With r2SCAN meta-GGA, we obtain for the (110) face of YAgCuIn intermetallic (F4̄3m, #216) (7.1 Å film) a surface energy σ of 1.17 J/m2.